DFT results

* AgAsS (Pnma): r²SCAN shifted to the HSE06 gap onset of direct absorption at 10 per μm 1.42 eV